harmonic transition-state theory on r2SCAN+rVV10//rev-vdW-DF2 run on reaction Mo(N(CH3)2)2* → Mo(CH3NCH2)(N(CH3)2)* + H* on Mo(111) (remark: the same calculation in rev-vdW-DF2 missed its lab check on barriers) finished: log10 of the forward rate constant in s⁻¹ (200 °C) = 9.1, log10 of the forward rate constant in s⁻¹ (300 °C) = 9.8, log10 of the forward rate constant in s⁻¹ (400 °C) = 10.3, log10 of the backward rate constant in s⁻¹ (300 °C, per site at unit coverages) = 5.8
harmonic transition-state theory on rev-vdW-DF2 run on NHN* dissociation to NH* + N* at the (211) surface of iridium (remark: this method missed its lab check on barriers) finished: log10 of the forward rate constant in s⁻¹ (200 °C) = 6.3, log10 of the forward rate constant in s⁻¹ (300 °C) = 7.4, log10 of the forward rate constant in s⁻¹ (400 °C) = 8.1, log10 of the backward rate constant in s⁻¹ (300 °C, per site at unit coverages) = -2.8
harmonic transition-state theory on RPBE//rev-vdW-DF2 run on elementary step SiCl3N(C(CH3)(NCH3))(CH3)* → SiCl3* + Me-amd* on the silicon-terminated (111) surface of NiSi2, Me-amd: N,N'-dimethylacetamidinate (remark: a lower, chelated state may have been missed; only an estimate, as no saddle converged; the reactant is unbound in this method, so this means little) finished: log10 of the forward rate constant in s⁻¹ (200 °C) = 1.7, log10 of the forward rate constant in s⁻¹ (300 °C) = 3.8, log10 of the forward rate constant in s⁻¹ (400 °C) = 5.2
harmonic transition-state theory on rev-vdW-DF2 run on the reaction cyclo[C(CH)CHCHCHCH]* + O* → cyclo[C(C)CHCHCHCH]* + OH* on Rh(111) (remark: this method missed its lab check on barriers) finished: log10 of the forward rate constant in s⁻¹ (200 °C, per site at unit coverages) = 0.0, log10 of the forward rate constant in s⁻¹ (300 °C, per site at unit coverages) = 2.4, log10 of the forward rate constant in s⁻¹ (400 °C, per site at unit coverages) = 4.0, log10 of the backward rate constant in s⁻¹ (300 °C, per site at unit coverages) = 4.3
harmonic transition-state theory on r2SCAN+rVV10//rev-vdW-DF2 run on SiBrI* → SiBr* + I* on the Si-terminated (10-11) surface of hexagonal MoSi2 (remark: the same calculation in rev-vdW-DF2 missed its lab check on barriers; the surface itself rearranges; the saddle has no imaginary mode on a rigid slab; the barrier may be too low, as DFT didn't follow the whole path) finished: log10 of the forward rate constant in s⁻¹ (200 °C) = 9.7, log10 of the forward rate constant in s⁻¹ (300 °C) = 10.3, log10 of the forward rate constant in s⁻¹ (400 °C) = 10.6, log10 of the backward rate constant in s⁻¹ (300 °C, per site at unit coverages) = 4.2
harmonic transition-state theory on RPBE//rev-vdW-DF2 run on dissociation of adsorbed Cp into cyclo[CCHCHCHCH]* and H* on the Al/Ir-terminated IrAl(110) surface finished: log10 of the forward rate constant in s⁻¹ (200 °C) = 5.5, log10 of the forward rate constant in s⁻¹ (300 °C) = 6.9, log10 of the forward rate constant in s⁻¹ (400 °C) = 7.9, log10 of the backward rate constant in s⁻¹ (300 °C, per site at unit coverages) = 8.0
harmonic transition-state theory on optB88-vdW//rev-vdW-DF2 run on reaction acac* + HI* → Hacac* + I* on Co(0001), Hacac: acetylacetone (enol), acac: acetylacetonate (remark: the same calculation in rev-vdW-DF2 missed its lab check on barriers; no saddle, as the path falls straight to the products) finished: log10 of the forward rate constant in s⁻¹ (200 °C, per site at unit coverages) = 11.9, log10 of the forward rate constant in s⁻¹ (300 °C, per site at unit coverages) = 12.0, log10 of the forward rate constant in s⁻¹ (400 °C, per site at unit coverages) = 12.1, log10 of the backward rate constant in s⁻¹ (300 °C, per site at unit coverages) = 1.5
harmonic transition-state theory on RPBE//rev-vdW-DF2 run on the reaction star-C4* → CCC* + C* on Al-terminated Al3Ti(110), star-C4: three bare carbon atoms around a fourth finished: log10 of the forward rate constant in s⁻¹ (200 °C) = 5.6, log10 of the forward rate constant in s⁻¹ (300 °C) = 7.0, log10 of the forward rate constant in s⁻¹ (400 °C) = 8.0, log10 of the backward rate constant in s⁻¹ (300 °C, per site at unit coverages) = -3.6
harmonic transition-state theory on r2SCAN+rVV10//rev-vdW-DF2 run on elementary step acac* + NH3* -> Hacac* + NH2* on the Cu(111) surface, Hacac: acetylacetone (enol), acac: acetylacetonate (remark: the same calculation in rev-vdW-DF2 missed its lab check on barriers; a lower minimum lies just before the saddle) finished: log10 of the forward rate constant in s⁻¹ (200 °C, per site at unit coverages) = 2.8, log10 of the forward rate constant in s⁻¹ (300 °C, per site at unit coverages) = 4.4, log10 of the forward rate constant in s⁻¹ (400 °C, per site at unit coverages) = 5.5
harmonic transition-state theory on r2SCAN+rVV10//rev-vdW-DF2 run on reaction SiH4* + Cl* → SiH3* + HCl* on Si-terminated C54-TiSi2(111) precovered with 10.3 Cl per nm², surface cell area 1.36 nm² (remark: the same calculation in rev-vdW-DF2 missed its lab check on clean surfaces' barriers; the surface itself rearranges; the layer rearranges into a lower form than its reference; the layer has a lower arrangement that the search missed; the layer rearranges into a higher form than its reference, and a lower one may exist; may include a further rebuilding of the surface; a lower path may have been missed; only an estimate, as no saddle converged) finished: log10 of the forward rate constant in s⁻¹ (200 °C, per site at unit coverages) = -15.5, log10 of the forward rate constant in s⁻¹ (300 °C, per site at unit coverages) = -11.0, log10 of the forward rate constant in s⁻¹ (400 °C, per site at unit coverages) = -7.8
harmonic transition-state theory on r2SCAN+rVV10//rev-vdW-DF2 run on reaction Al(acac)(CH3)2* → Al(CH3)2* + acac* on Al-terminated RuAl(100), acac: acetylacetonate (remark: the same calculation in rev-vdW-DF2 missed its lab check on barriers; DFT didn't follow the whole path) finished: log10 of the forward rate constant in s⁻¹ (200 °C) = -8.0, log10 of the forward rate constant in s⁻¹ (300 °C) = -4.0, log10 of the forward rate constant in s⁻¹ (400 °C) = -1.2, log10 of the backward rate constant in s⁻¹ (300 °C, per site at unit coverages) = 11.1, log10 of the reaction probability per collision from the gas (300 °C) = -1.3
harmonic transition-state theory on r2SCAN+rVV10//rev-vdW-DF2 run on SiF4_ads → SiF3_ads + F_ads step on the Ru/Si-terminated surface of CsCl-type RuSi(110) (remark: the same calculation in rev-vdW-DF2 missed its lab check on barriers; DFT didn't follow the whole path) finished: log10 of the forward rate constant in s⁻¹ (200 °C) = 2.1, log10 of the forward rate constant in s⁻¹ (300 °C) = 3.8, log10 of the forward rate constant in s⁻¹ (400 °C) = 4.9, log10 of the backward rate constant in s⁻¹ (300 °C, per site at unit coverages) = 2.2, log10 of the reaction probability per collision from the gas (300 °C) = -9.0
harmonic transition-state theory on rev-vdW-DF2 run on reaction Ru(CH3C(CH)CHC(CH2)CH3)(dmpd)* → Ru(dmpd)* + CH3C(CH)CHC(CH2)CH3* on Ru(0001), dmpd: 2,4-dimethylpentadienyl (remark: this method missed its lab check on barriers) finished: log10 of the forward rate constant in s⁻¹ (200 °C) = 8.1, log10 of the forward rate constant in s⁻¹ (300 °C) = 9.1, log10 of the forward rate constant in s⁻¹ (400 °C) = 9.9, log10 of the backward rate constant in s⁻¹ (300 °C, per site at unit coverages) = 5.1
harmonic transition-state theory on rev-vdW-DF2 run on Ta(NH)I5* decomposition to TaI5* and NH* over the N-terminated (10-11) facet of epsilon-TaN (remark: this method missed its lab check on barriers; a pose with a barely broken bond is lower; the path may rise further; the barrier may be far too high, as the path may not begin at the reactant's lowest pose; only an estimate, as no saddle converged; a reactant or product has no intact minimum) finished: log10 of the forward rate constant in s⁻¹ (200 °C) = 10.2, log10 of the forward rate constant in s⁻¹ (300 °C) = 10.8, log10 of the forward rate constant in s⁻¹ (400 °C) = 11.1
harmonic transition-state theory on RPBE//rev-vdW-DF2 run on formation of MoOCl* and Cl* from MoOCl2* on the Mo/N-terminated β-Mo2N(001) slab finished: log10 of the forward rate constant in s⁻¹ (200 °C) = 12.4, log10 of the forward rate constant in s⁻¹ (300 °C) = 12.4, log10 of the forward rate constant in s⁻¹ (400 °C) = 12.5, log10 of the backward rate constant in s⁻¹ (300 °C, per site at unit coverages) = 8.1
harmonic transition-state theory on optB88-vdW//rev-vdW-DF2 run on conversion of the ring species cyclo[C(CHCH2)CHCHCHCH]* to cyclo[C(CHCH)CHCHCHCH]* with release of H* onto Al/Co-terminated CoAl(110) (remark: the same calculation in rev-vdW-DF2 missed its lab check on barriers) finished: log10 of the forward rate constant in s⁻¹ (200 °C) = 9.7, log10 of the forward rate constant in s⁻¹ (300 °C) = 10.4, log10 of the forward rate constant in s⁻¹ (400 °C) = 10.8, log10 of the backward rate constant in s⁻¹ (300 °C, per site at unit coverages) = 7.8
harmonic transition-state theory on RPBE//rev-vdW-DF2 run on the reaction CH3NH* → CH2NH* + H* on Al/Ni-terminated NiAl(110) finished: log10 of the forward rate constant in s⁻¹ (200 °C) = 0.8, log10 of the forward rate constant in s⁻¹ (300 °C) = 2.8, log10 of the forward rate constant in s⁻¹ (400 °C) = 4.3, log10 of the backward rate constant in s⁻¹ (300 °C, per site at unit coverages) = 7.9
harmonic transition-state theory on optB88-vdW//rev-vdW-DF2 run on Ti(C2H5)F3* → TiF3* + C2H5* step on the Al-terminated (110) facet of γ-TiAl (remark: the same calculation in rev-vdW-DF2 missed its lab check on barriers) finished: log10 of the forward rate constant in s⁻¹ (200 °C) = 3.4, log10 of the forward rate constant in s⁻¹ (300 °C) = 5.2, log10 of the forward rate constant in s⁻¹ (400 °C) = 6.5, log10 of the backward rate constant in s⁻¹ (300 °C, per site at unit coverages) = 9.3
harmonic transition-state theory on optB88-vdW//rev-vdW-DF2 run on dissociation of adsorbed CH3CHCHC into adsorbed CH2CHCHC and H on the Co/Si-terminated CoSi(100) surface (remark: the same calculation in rev-vdW-DF2 missed its lab check on barriers) finished: log10 of the forward rate constant in s⁻¹ (200 °C) = 2.2, log10 of the forward rate constant in s⁻¹ (300 °C) = 4.0, log10 of the forward rate constant in s⁻¹ (400 °C) = 5.3, log10 of the backward rate constant in s⁻¹ (300 °C, per site at unit coverages) = 6.9
harmonic transition-state theory on r2SCAN+rVV10//rev-vdW-DF2 run on the reaction H2* + O* → OH* + H* on Si-terminated Mo3Si(110) (remark: the same calculation in rev-vdW-DF2 missed its lab check on barriers) finished: log10 of the forward rate constant in s⁻¹ (200 °C, per site at unit coverages) = 7.8, log10 of the forward rate constant in s⁻¹ (300 °C, per site at unit coverages) = 8.6, log10 of the forward rate constant in s⁻¹ (400 °C, per site at unit coverages) = 9.2, log10 of the backward rate constant in s⁻¹ (300 °C, per site at unit coverages) = 9.2
harmonic transition-state theory on rev-vdW-DF2 run on BH2Br* dissociation to BHBr* + H* at the (110) surface of tungsten (remark: this method missed its lab check on barriers) finished: log10 of the forward rate constant in s⁻¹ (200 °C) = 9.4, log10 of the forward rate constant in s⁻¹ (300 °C) = 10.2, log10 of the forward rate constant in s⁻¹ (400 °C) = 10.8, log10 of the backward rate constant in s⁻¹ (300 °C, per site at unit coverages) = 8.6, log10 of the reaction probability per collision from the gas (300 °C) = 0.0
harmonic transition-state theory on RPBE//rev-vdW-DF2 run on adsorbed-state conversion of Ti(NH)F4 into Ti(HF)NF3 on (100)-oriented TiN with nitrogen/titanium surface termination finished: log10 of the forward rate constant in s⁻¹ (200 °C) = -6.2, log10 of the forward rate constant in s⁻¹ (300 °C) = -2.8, log10 of the forward rate constant in s⁻¹ (400 °C) = -0.4, log10 of the backward rate constant in s⁻¹ (300 °C) = 11.6
harmonic transition-state theory on rev-vdW-DF2 run on dissociative splitting of N2(ads) to 2 N(ads) over Al-terminated Al3Ta (110) (remark: this method missed its lab check on barriers) finished: log10 of the forward rate constant in s⁻¹ (200 °C) = 11.3, log10 of the forward rate constant in s⁻¹ (300 °C) = 11.7, log10 of the forward rate constant in s⁻¹ (400 °C) = 11.9, log10 of the backward rate constant in s⁻¹ (300 °C, per site at unit coverages) = -2.1, log10 of the reaction probability per collision from the gas (300 °C) = -4.2
harmonic transition-state theory on rev-vdW-DF2 run on loss of one I atom from adsorbed WI3 to the surface, forming WI2* and I*, on Si-terminated WSi2(112) in the tetragonal phase (remark: this method missed its lab check on barriers) finished: log10 of the forward rate constant in s⁻¹ (200 °C) = 11.6, log10 of the forward rate constant in s⁻¹ (300 °C) = 11.7, log10 of the forward rate constant in s⁻¹ (400 °C) = 11.8, log10 of the backward rate constant in s⁻¹ (300 °C, per site at unit coverages) = 10.3